Calculated properties

DFT-r2SCAN predicts that Si7Sn (space group Amm2, No. 38) (on the lattice of GeSi7) has a mean distance to the nearest neighbour of 2.333 Å and a mean distance from the Sn site to its 4 nearest neighbours of 2.473 Å. DFT-r2SCAN gives O3Sc2 (space group Immm, No. 71) (on the lattice of Ti2O3) a mean distance to the nearest neighbour of 2.004 Å and a mean distance from the Sc site to its 6 nearest neighbours of 2.022 Å.